[LAK on r²SCAN geometries] amorphous InGaZnO₄ cooled from the melt at 270 K/ps, O atom (of a hydroxyl; neighbours Ga at 1.97 Å (which has 5 O), In at 2.22 Å (6 O), In at 2.48 Å (6 O); H at 0.978 Å; 0.98 Å from the defect) at an O vacancy holding two H (charge +2; as one H on metal and a hydroxyl; the missing O was bonded to 2 In and 2 Zn; nearest metals Zn at 1.7 Å, Zn at 1.9 Å, In at 2.9 Å, In at 3.4 Å and Ga at 3.5 Å) (remark: such values missed their lab check; a learned potential made the glass; includes a lasting rearrangement of the glass): ¹⁷O quadrupole coupling constant (C_Q) = -5.94 MHz, quadrupolar asymmetry parameter η_Q = 0.28